DFT results

PBEsol gives Mg5Cd3S8 (magnesium cadmium sulfide) [P222, No. 16] ([100] axis strained uniaxially by +1%) a longest distance from S to its first shell of neighbours of 2.526 Å and a mean transverse strain of -0.416 %.